compound & space group & theory & result \\
\hline
tetragonal Ga2 Po1 Se4 & I4/m & r2SCAN+rVV10 & mean electron mass 0.28 electron masses \\
Ba2MgO2Cl2 & I4/mmm & DFT (r2SCAN) & field gradient Vzz (Cl) 1.94 ×10²¹ V/m²; field gradient's asymmetry (Cl) 0.00; quadrupole coupling size (Cl) 3.83 MHz; highest NQR line (Cl) 1.91 MHz \\